crystal  symmetry  system  theory  result
KNi2S3  R-3m, no. 166  compare: mixture  LDA  computed band gap in LDA 0.51 eV
Rh2HfGa  Fm-3m, no. 225  -  r²SCAN  volume 15.3 Å³/atom
Bi2SiTeO8  P-1  -  r²SCAN  net magnetic moment 0.00 μB/atom
Ti2PTe2  P-3m1, no. 164  -  rev-vdW-DF2  volume 22.0 Å³/atom